Me-amd adsorbed on Al/Ni-terminated NiAl(110) precovered with 4.3 CN per nm², 0.94 nm² cell, Me-amd: N,N'-dimethylacetamidinate by rev-vdW-DF2 (remark: the layer rearranges into a higher form than its reference, and a lower one may exist; the search may have missed a lower arrangement of the layer) → shortest interfacial N–Al bond, adsorbate N to surface Al 1.95 Å, longest C-N bond length in the adsorbate 1.47 Å, C-C bond length of the adsorbed species 1.51 Å